First-principles data

[LAK] Ge2ZrSnO6 (space group No. 160), -1% (10-10) biaxial strain (remark: doubtful): hole conductivity effective mass (directional harmonic mean) = 2.133 m_e
[LAK] ScLuF6 (space group No. 10): hole conductivity effective mass (directional harmonic mean) = 2.422 m_e
[PBE] LiC (space group Immm), +2% biaxial strain in the (010) plane: hole conductivity effective mass (directional harmonic mean) = 1.832 m_e, elastic strain energy = 2.527 meV atom⁻¹, average in-plane stress (tensile positive) = 1.714 GPa
[PBE] Sc2Te3 (scandium(III) telluride), 2D form, +2% uniaxial strain along the shortest lattice vector: hole conductivity effective mass (directional harmonic mean) = 0.175 m_e, elastic strain energy = 2.141 meV atom⁻¹, 2D uniaxial stress σ (positive in tension) = 1.176 N/m
[PBE] HfTi3O8 (space group No. 6), +1% (001) biaxial strain: hole conductivity effective mass (directional harmonic mean) = 3.043 m_e
[vdW-DF-C09] GeSi3O8 (space group C2/m): hole conductivity effective mass (directional harmonic mean) = 1.242 m_e
[rev-vdW-DF2] CdSn3O4 (space group No. 99): hole conductivity effective mass (directional harmonic mean) = 0.905 m_e
[PBE] GaInSiGeO7 (space group P1) (remark: doubtful): hole conductivity effective mass (directional harmonic mean) = 2.769 m_e